RPBE ΔSCF on r2SCAN+rVV10 geometries run on bare W(110), C atom (bonded to H, O and 2 C) of intact adsorbed AlMe2(OiPr), coverage 0.88 per nm² (remark: not checked against measurements; at best metastable, as a reacted form is lower) finished: core-level C 1s binding-energy shift (relative to C bonded to H, O and 2 C in gaseous AlMe2(OiPr), after adding the adsorbate-free surface's work function) = -0.90 eV
HSE06 hybrid DFT run on ZB gallium arsenide, Mg on the Ga site next to a vacancy on the As sublattice, charge-state-specific ground-state geometry (remark: the spin is unsure) finished: transition level ε(1-/2-) measured from the VBM = 1.07 eV, pressure coefficient of the (-1/-2) transition level relative to the valence band maximum = -18 meV/GPa, d(EC − ET)/dp, -1/-2 level = 135 meV/GPa
r2SCAN+rVV10//rev-vdW-DF2 run on reaction MoCp2Cl2* → MoCp2Cl* + Cl* on Mo(110) precovered with 1.7 (Cp) per nm², slab cell with a surface area of 1.75 nm² (remark: the same calculation in rev-vdW-DF2 missed its lab check on clean surfaces' barriers; an adsorbed state may be short-lived; the path may rise further; only an estimate, as no saddle converged; further bonds break past the saddle) finished: barrier height from the adsorbed reactant to the transition state = 0.62 eV
r2SCAN meta-GGA run on MoP (space group P-6m2), Bi on Mo's site finished: Bader charge on Bi = 0.83 e, local magnetic moment on Bi = 0 Bohr magnetons, defect relaxation volume = 17.4 Å3, shortest bismuth-phosphorus distance = 2.66 Å, shortest bismuth-molybdenum distance = 3.20 Å
r2SCAN meta-GGA run on niobium nitride (space group P-6m2), vacancy-mediated migration of Ag, on the Nb sublattice, in a pair with one Nb vacancy finished: QB(Ag, TS) from Bader charge analysis = 0.26 e, transition-state silver magnetic moment = 0.02 Bohr magnetons, saddle-point relaxation volume = -2.0 Å3, d_min(Ag-N) at the TS = 2.19 Å, d_min(Ag-Nb) at the TS = 2.53 Å
r2SCAN ΔSCF on r2SCAN+rVV10 geometries run on ZrO2(-111) (monoclinic, clean surface), C atom (bonded to 3 H and N; one of 4 alike) of intact adsorbed Zr(NEtMe)4, adsorbed at an areal density of 0.75/nm² (remark: not checked against measurements) finished: C 1s core-level binding-energy shift relative to C bonded to 3 H and N in gaseous Zr(NEtMe)4, averaged over 4 such atoms = -0.67 eV, initial-state part of the C 1s shift (relative to C bonded to 3 H and N in gaseous Zr(NEtMe)4, a mean over 4 such atoms) = 0.42 eV, final-state (screening) part of the C 1s shift (relative to C bonded to 3 H and N in gaseous Zr(NEtMe)4, a mean over 4 such atoms) = -1.09 eV
r2SCAN meta-GGA run on Cr at the fcc Cu Σ5 (310)[001] symmetric tilt GB, lowest-energy site, one solute atom per 0.81 nm² finished: minimum Cr-Cu distance from the solute = 2.66 Å, QTAIM charge of the Cr solute = 0.82 e, Hirshfeld magnetic moment of the Cr solute = 3.75 Bohr magnetons, chromium solute atomic volume from Voronoi analysis = 14.7 Å3
PBE0-D3(BJ)/SMD//B3LYP-D4 run on the aqueous cleavage of the In-P bond of In(OH)2(H2O)-PH2 (a cluster model of InP) by HF, 2 further explicit waters, etchant at 1 mol/L, a path on which the metal first binds the new group (remark: this method missed its lab check; the change with temperature is unreliable; the metal has fewer neighbors than in many solids, so may react far more easily than its film; the metal may hold too few waters; ωB97M-V's barriers on metals are below measured ones) finished: per-bond log10 TST rate (rate in s⁻¹) for 1 M etchant at T = 80 °C = -1.2
r2SCAN on HSE06 geometries run on m-hafnium oxide, Hg on the Hf site, charge -3, spin 1/2, about C1 symmetry, nucleus: Hg with 6 O at 2.28 to 2.59 Å, part of the defect and with the most spin (remark: this charge is never the stable one) finished: spin-up minus spin-down electron count in the atom's Voronoi cell = 0.434 electrons
HSE06 hybrid DFT run on 3C-SiC (space group F-43m), B on Si's site next to C on Si's site, in its lowest form at each charge (remark: the pair may not be bound; not checked against measurements) finished: (0/-1) charge transition level above the VBM at -1.5% hydrostatic volume change = 0.856 eV, (0/-1) charge transition level above the VBM at +1.5% hydrostatic volume change = 0.964 eV, charge transition level ε(0/-1) relative to the VBM at -2% biaxial strain in the (001) plane, most favorable defect orientation = 0.777 eV, charge transition level ε(0/-1) relative to the VBM at +2% biaxial strain in the (001) plane, most favorable defect orientation = 0.948 eV, (0/-1) charge transition level above the VBM at -1% strain under uniaxial stress along [110], most favorable defect orientation = 0.851 eV, (0/-1) charge transition level above the VBM at +1% strain under uniaxial stress along [110], most favorable defect orientation = 0.965 eV
LAK on r2SCAN geometries run on amorphous Ga-Zn oxide (Ga:Zn = 1:5), O atom (bonded to 1 Ga and 3 Zn; 3.01 Å from the defect) at interstitial H (charge -1; as H on metal; nearest metals Zn at 1.6 Å, Zn at 1.7 Å, Zn at 2.7 Å, Zn at 2.9 Å and Zn at 3.0 Å) (remark: such values missed their lab check; a learned potential made the glass; usually not the lowest form at this charge; includes a lasting rearrangement of the glass) finished: NQCC C_Q for ¹⁷O = -2.47 MHz
HSE06 hybrid DFT run on O vacancy plus 2 H near the a-HfO2/a-SiO2 heterointerface, model 2, 1.0 Å from interface 1 on the amorphous HfO2 side (remark: one site in one model; a lower structure may be missing; the passivant doesn't stay bonded at the defect; a nearby site is lower; a lower state of another sort isn't counted; not checked against measurements) finished: −ΔE for the capture of 2 free H atoms, EF at the VBM of a-HfO2 = 10.49 eV, binding energy of 2 H relative to free atoms (positive = bound), with the Fermi level at midgap of amorphous HfO2 = 4.94 eV
r2SCAN+rVV10//rev-vdW-DF2 run on the reaction SiHF* → SiF* + H* on Si-terminated Mo5Si3(110) (remark: not checked against measurements) finished: ΔE_rxn (species adsorbed separately) = -0.24 eV
HSE06 on r2SCAN geometries run on a-InGaZnO4 model prepared by cooling at 3 K/ps, O atom (bonded to 2 In and 1 Ga; 3.80 Å from the defect) at an O vacancy (charge +2; the missing O was bonded to 1 Ga and 2 Zn; nearest metals Zn at 2.2 Å, Ga at 2.7 Å, Zn at 2.8 Å, Zn at 3.0 Å and Ga at 3.5 Å) (remark: such values missed their lab check; a learned potential made the glass; includes a lasting rearrangement of the glass) finished: NQCC C_Q for ¹⁷O = 5.51 MHz
G0W0@r2SCAN + r2SCAN relaxation energies run on InAlP2 (space group P-4m2), H on P's site (remark: a charge may not be stable; not converged with the cell's size; not checked against measurements) finished: transition level ε(1-/2-) measured from the VBM = 2.14 eV
DFT (PBEsol) run on Co (space group P63/mmc), under a constant hydrostatic pressure of 8 GPa, in shear on (0001) along [1-100], other stresses relaxed, stress and strain counted from the hydrostatic state finished: minimum phonon frequency over q-points commensurate with a small supercell at a shear strain of 8.8% (excluding acoustic modes at Γ, imaginary given as negative) = 1.81 THz
HSE06+D3(BJ) run on interstitial O near the interface of amorphous SiO2 on monolayer MoS2, 7.8 Å into the amorphous SiO2 from interface 2, bonded to 1 O + 1 Si at charge 0, bonded to 2 Si at charge -2 (remark: one site in one model) finished: net spin moment, q = 0 = 0.00 Bohr magnetons, nearest-neighbor distance of the O atom, to O, charge state 0 = 1.459 Å, intrinsic atomic orbital charge, O atom, q = 0 = -0.47 e
DD-PBE0 on HSE06 geometries run on boron nitride (space group F-43m), Fe on the B site, charge -1, spin 2, about D2d symmetry, nucleus: B with 4 N at 1.51 to 1.59 Å, 2.59 Å from the atom with the most spin, mean of 4 alike finished: isotropic hyperfine parameter a for ¹¹B = 2.70 MHz, ¹¹B anisotropic hyperfine constant b (A∥ = a + 2b) = 1.28 MHz, ¹¹B quadrupolar coupling constant CQ = -0.55 MHz, spin-up minus spin-down electron count in the atom's Voronoi cell = 0.015 electrons
r2SCAN meta-GGA run on wurtzite beryllium oxide, H interstitial next to the H interstitial, charge 0, C3v symmetry, local vibrational mode: the highest of 3, mainly a stretch of H-H finished: ν_anh(0→1) of the uncoupled mode = 4629 cm⁻¹, first overtone ν02 (anharmonic) = 9048 cm⁻¹, anharmonic fundamental frequency with both H atoms replaced by D = 3320 cm⁻¹, ν(H)/ν(D) (anharmonic) = 1.394, (ν_anh − ν_harm)/ν_harm = -4.5 %
HSE06 on r2SCAN+rVV10 geometries run on HfO2 in the antipolar Pbca structure with a cation-site Ti doping level of 6.25%, epitaxially strained to the (001) plane of the polar phase at +1% biaxial strain, in its own lowest-energy orientation, single Hf30Ti2O64 SQS (remark: not checked against measurements) finished: computed electronic band gap (counting any defect levels) = 4.67 eV
r2SCAN+rVV10 run on H/Si0.5Ge0.5(100)-(2×1) with two H per dimer, one on each atom, surface Si atom (bonded to Si and 2 Ge, and to Ti of the adsorbate; 0.1 Å above the adsorbate-free surface's top heavy atom) beside the adsorbed product of the step Si-H* + Ti(NMe2)4 → Si-Ti(NMe2)3* + HNMe2, adsorbed at an areal density of 0.82/nm² (remark: one random arrangement of the alloy; the product may have lower forms) finished: r(Si-Si) = 2.39 Å, smallest bond length d(Si–Ge) = 2.43 Å, longest Si–Ge bond length = 2.47 Å, r(Si_surf–Ti_ads) = 2.68 Å
harmonic transition-state theory on RPBE//rev-vdW-DF2 run on *PFO → *PF + *O over Rh(100) finished: log10 of the forward rate constant in s⁻¹ at 200 °C = 0.6, log10 of the forward rate constant in s⁻¹ at 300 °C = 2.8, log10 of the forward rate constant in s⁻¹ at 400 °C = 4.3, log10 of the site-normalized backward rate constant in s⁻¹ at unit coverages, 300 °C = -0.3
rev-vdW-DF2 run on reaction SiF* → F* + Si* on Si-terminated tetragonal WSi2(112) precovered with 4.8 Cl per nm², slab cell with a surface area of 1.24 nm² finished: F-Si bond length in the transition state (breaking bond) = 1.99 Å, modulus of the imaginary harmonic frequency of the transition structure on a rigid slab = 118 cm⁻¹, Q_ads^TS (Bader, net) = -0.58 e, zero-point vibrational energy correction to the forward reaction barrier = -0.03 eV
DD-PBE0 on r2SCAN geometries run on added K atom in a-CaMgSi2O6, charge q = 0, average of all cells (remark: not checked against measurements; a learned potential made the glass; charge or spin leaves the guest in some cells; an electronic state is unsure; a lower path may be missing) finished: energy barrier to migrate 10 Å from the most stable site = 2.04 eV
optB86b-vdW on r2SCAN geometries run on niobium trialuminide (space group I4/mmm), In dissolved, chemical potentials bounded by the elemental phases or spontaneous vacancy formation, competing compounds not considered (remark: the same calculation in r2SCAN missed its lab check) finished: equilibrium Ea for Al-vacancy-assisted diffusion from the ground-state site, Nb-rich = 2.30 eV, Al-rich equilibrium activation enthalpy of diffusion via V_Al, with its most stable site as the zero of energy = 2.86 eV
DD-r2SCAN run on alpha-quartz silica, S on the O site next to Sn on the Si site, spin magnetic moments of 0 and 1 μB in charge states +2 and +1, respectively, metastable in charge state +1 (remark: it has rearranged away from the named sites; one charge is never the lowest (negative U)) finished: configuration-coordinate difference ΔQ between the q = +2 and q = +1 equilibrium geometries = 9.05 amu^½ Å, max. atomic displacement, +2/+1 = 0.79 Å
HSE06 on r2SCAN geometries run on Zn2SnO4 (P4122) doped with 3.1×10^21 cm^-3 W on Sn sites (25% substitution), periodic neutral impurities, r2SCAN lattice of the undoped host, spin-orbit coupling neglected (remark: not checked against measurements) finished: mag. moment/dopant = 2 Bohr magnetons, spin magnetic moment at the W site = 1.57 Bohr magnetons, moment carried by the atoms neighbouring tungsten = 0.06 Bohr magnetons
r2SCAN with HSE06 band edges run on MgZnO2 (space group Pmc21), Pt on Zn's site, an ordered alloy (remark: spin-orbit coupling matters here, and is left out; less sure for a partly filled d or f shell; a charge may not be stable; the host's gap may be too narrow) finished: transition level ε(1-/2-) measured from the VBM = 3.73 eV, transition level ε(1-/2-) measured down from the CBM = 0.13 eV
binary-encounter-Bethe (BEB) theory on G0W0 levels//ωB97X-D3(BJ) run on gaseous MnCp(CO)2(NCMe), name: (acetonitrile)dicarbonyl(cyclopentadienyl)manganese (remark: not checked against measurements) finished: total ionisation cross section σ_ion for 8 eV electrons = 0.461 Å², total ionisation cross section σ_ion for 10 eV electrons = 1.45 Å², total ionisation cross section σ_ion for 12 eV electrons = 2.59 Å², total ionisation cross section σ_ion for 15 eV electrons = 5.09 Å², total ionisation cross section σ_ion for 20 eV electrons = 10.9 Å², total ionisation cross section σ_ion for 30 eV electrons = 20.0 Å²
HSE06 ΔSCF on r2SCAN geometries run on α-germanium, Bi substitutional next to a P substitutional, at the measured lattice, charge 0, atom: Bi with 3 Ge at 2.71 Å and 1 P at 3.26 Å, part of the defect (remark: such values missed their lab check, which had only other elements; one k-point can split like atoms by about 0.3 eV; the frozen core may make Bi's shifts too large) finished: Bi 4f core-level binding energy shift relative to substitutional Bi on the Ge site in charge state +1 = -0.74 eV
RPBE on PBEsol geometries run on Ag (space group Fm-3m), Hf on Ag's site at the 1/2⟨110⟩ edge dislocation, Burgers vector 1/2⟨110⟩, line along ⟨112⟩, glide plane (111), one defect per 9.9 Å of line (remark: the same calculation in r2SCAN missed its lab check) finished: binding energy to the dislocation (positive = attractive) = 0.00 eV
optB88-vdW on rev-vdW-DF2 geometries run on bare anatase TiO2(101), ordered monolayer of the carboxylic acid C13H23F3O2 (R-COOH → RCOO* + H*, R = 12,12,12-trifluorododecyl, H* on a surface anion), 3.88 molecules per nm², 3 per cell (remark: this kind of calculation missed its lab check; such changes were mostly too negative; protons moved, so the layer isn't quite the equation's product) finished: work function change upon coating (vacuum level shift, no band bending) = -0.28 eV